formula & space group & case & functional & remark & result \\
\hline
quartz (silicon dioxide) & P3$_{2}$21, no. 154 & Zn hopping between interstitial positions, path: the lowest for long-range travel along one line, charge 0 & r²SCAN & not checked against measurements & migration barrier 0.15 eV \\
hydrogen interstitial in melt-quenched amorphous InGaZnO$_{4}$ (3 K/ps) & - & mean across samples, E$_{F}$ at CBM, reservoir ½H$_{2}$ & r²SCAN & a learned potential made the glass; not checked against measurements & formation energy of the energetically most favourable site, charge +1 -1.12 eV; lowest formation energy over sites at charge -1, considering only hydride configurations at -1 0.96 eV \\